DFT results

| Compound | Case | Method | Remark | Result |
|---|---|---|---|---|
| system of one S atom and an unsupported 1H-WSe2 monolayer with one vacant Se site in its upper face | - | transition-state theory on HSE06-D3(BJ) on r2SCAN+rVV10 geometries | not checked against measurements; bonds of the sheet break open; the atom probably desorbs more easily than it passes; rough, by a factor of ten or more; no tunnelling | decadic log of the permeation rate constant (s⁻¹) from the landing site, approach from above, 25 °C -114.5; decadic log of the permeation rate constant (s⁻¹) from the landing site, approach from above, 400 °C -43.4 |
| single F atom on free-standing graphene, divacancy with 4 rim C → O substitutions | - | transition-state theory on rev-vdW-DF2 on r2SCAN+rVV10 geometries | not checked against measurements; the atom probably desorbs more easily than it passes; rough, by a factor of ten or more; no tunnelling | log10 of the rate constant in s⁻¹ for crossing the barrier through the sheet from the landing site at 25 °C -59.2; log10 of the rate constant in s⁻¹ for crossing the barrier through the sheet from the landing site at 400 °C -19.1 |
| one H2 molecule on free-standing graphene with a ten-atom hole (two fused rings) whose 8 rim atoms each carry one H | - | transition-state theory on r2SCAN+rVV10 | not checked against measurements; rough, by a factor of ten or more; no tunnelling | log10(rate/s⁻¹) for single-pore barrier crossing from the gas (p = 1 bar, T = 25 °C) 5.7; log10 A (through-sheet barrier-crossing prefactor A in s⁻¹ per opening, from gas at 1 bar, 25 °C) 6.8; log10(rate/s⁻¹) for single-pore barrier crossing from the gas (p = 1 bar, T = 400 °C) 7.0; log10 A (through-sheet barrier-crossing prefactor A in s⁻¹ per opening, from gas at 1 bar, 400 °C) 7.5 |
| one Se atom on free-standing graphene with a four-atom hole (one C and its three neighbours) | - | transition-state theory on HSE06-D3(BJ) on r2SCAN+rVV10 geometries | not checked against measurements; bonds of the sheet break open; a lower site may be missing; only between two bound sites, not for getting free; rough, by a factor of ten or more; no tunnelling | log10 of the rate constant in s⁻¹ for crossing the barrier through the sheet from the landing site at 25 °C 6.6; log10 of the rate constant in s⁻¹ for crossing the barrier through the sheet from the landing site at 400 °C 9.8 |
| one S atom on a free-standing h-BN sheet, one layer thick, with a 21.8° tilt boundary of pentagonal and heptagonal rings containing B–B bonds | side-asymmetric relaxed defect, upper side defined by convention | transition-state theory on r2SCAN+rVV10 | not checked against measurements; bonds of the sheet break open; a lower site may be missing; the atom probably desorbs more easily than it passes; rough, by a factor of ten or more; no tunnelling | decadic log of the permeation rate constant (s⁻¹) from the landing site, approach from above, 25 °C -68.7; log10 of the prefactor for crossing the barrier through the sheet in s⁻¹ (from where it lands from above, 25 °C) 12.5; decadic log of the permeation rate constant (s⁻¹) from the landing site, approach from above, 400 °C -23.4; log10 of the prefactor for crossing the barrier through the sheet in s⁻¹ (from where it lands from above, 400 °C) 12.5 |